First-principles data

Boltzmann equation in r²SCAN gives F4PdSr (#140) an isotropic average of the lattice thermal conductivity at room temperature at the r2SCAN level of 5.36 W/m-K.
Boltzmann equation in r²SCAN gives RhBO3 (R-3c) (temperature: 300) an isotropic average of the lattice thermal conductivity at room temperature at the r2SCAN level of 62.9 W/m-K, a minimum over directions of the lattice thermal conductivity κl at room temperature from r2SCAN Boltzmann transport of 59.04 W/m-K, a max/min LTC anisotropy at room temperature (DFT-r2SCAN + BTE) of 1.10, a mean relative phonon linewidth at room temperature (BTE, r2SCAN) of 0.6 % and a proportion of κL due to wave-like phonon tunnelling at room temperature (Boltzmann equation, r2SCAN) of 0.0 %.
Boltzmann equation in r²SCAN predicts that GeSi2O6 (C2) (temperature: 300) has an isotropic average of the lattice thermal conductivity at room temperature at the r2SCAN level of 6.9 W/m-K.
Boltzmann equation in r²SCAN gives O6Pt3Zn (#65) an isotropic average of the lattice thermal conductivity at room temperature at the r2SCAN level of 22.1 W/m-K.
Boltzmann equation in r²SCAN predicts that Al2O6U (#162) (temperature: 300) has an isotropic average of the lattice thermal conductivity at room temperature at the r2SCAN level of 21.9 W/m-K.
Boltzmann equation in r²SCAN predicts that Li4O6SiTi (#8) (temperature: 300) has an isotropic average of the lattice thermal conductivity at room temperature at the r2SCAN level of 9.2 W/m-K, a minimum over directions of the lattice thermal conductivity κl at room temperature from r2SCAN Boltzmann transport of 8.21 W/m-K, a max/min LTC anisotropy at room temperature (DFT-r2SCAN + BTE) of 1.35, a mean relative phonon linewidth at room temperature (BTE, r2SCAN) of 1.6 % and a proportion of κL due to wave-like phonon tunnelling at room temperature (Boltzmann equation, r2SCAN) of 4 %.
Boltzmann equation in r²SCAN gives CeSiO4 (I41/amd) an isotropic average of the lattice thermal conductivity at room temperature at the r2SCAN level of 11.15 W/m-K.
Boltzmann equation in r²SCAN predicts that Cr3MgNa4O12 (#82) (temperature: 300) has an isotropic average of the lattice thermal conductivity at room temperature at the r2SCAN level of 0.89 W/m-K, a minimum over directions of the lattice thermal conductivity κl at room temperature from r2SCAN Boltzmann transport of 0.64 W/m-K, a max/min LTC anisotropy at room temperature (DFT-r2SCAN + BTE) of 1.57, a mean relative phonon linewidth at room temperature (BTE, r2SCAN) of 7.6 % and a proportion of κL due to wave-like phonon tunnelling at room temperature (Boltzmann equation, r2SCAN) of 69 %.
Boltzmann equation in r²SCAN predicts that CaO8P2Th (#7) (temperature: 300) has an isotropic average of the lattice thermal conductivity at room temperature at the r2SCAN level of 2.44 W/m-K, a minimum over directions of the lattice thermal conductivity κl at room temperature from r2SCAN Boltzmann transport of 1.96 W/m-K, a max/min LTC anisotropy at room temperature (DFT-r2SCAN + BTE) of 1.60, a mean fractional phonon linewidth ⟨Γ/ω⟩ at room temperature from r²SCAN of 2.1 % and a proportion of κL due to wave-like phonon tunnelling at room temperature (Boltzmann equation, r2SCAN) of 15 %.
Boltzmann equation in r²SCAN gives Li3O4V (#31) an isotropic average of the lattice thermal conductivity at room temperature at the r2SCAN level of 16.4 W/m-K.
Boltzmann equation in r²SCAN gives Li2CeN2 (P-3m1) (temperature: 300) an isotropic average of the lattice thermal conductivity at room temperature at the r2SCAN level of 7.44 W/m-K, a minimum over directions of the lattice thermal conductivity κl at room temperature from r2SCAN Boltzmann transport of 5.56 W/m-K, a max/min LTC anisotropy at room temperature (DFT-r2SCAN + BTE) of 1.51, a mean fractional phonon linewidth ⟨Γ/ω⟩ at room temperature from r²SCAN of 5.1 % and a proportion of κL due to wave-like phonon tunnelling at room temperature (Boltzmann equation, r2SCAN) of 5 %.